First-principles data

* IrCp adsorbed on Al/Ir-terminated IrAl(110): rev-vdW-DF2 nearest surface Al distance from adsorbate Ir 2.41 Å, minimum Ir-Ir bond length between adsorbate and surface 2.73 Å, length of the longest Ir-C bond within the adsorbed species 2.27 Å, maximum C–C bond distance in the adsorbate 1.45 Å